Simulation summary

hexagonal LuFe6Sn6 (space group No. 191) | DFT-PBEsol | largest atomic magnetic moment: 2.15 μB | μ_0M: 0.00 T | absolute spin polarisation at the Fermi level: 0.00 % | E(lowest non-FM order) − E(FM): -26 meV per magnetic atom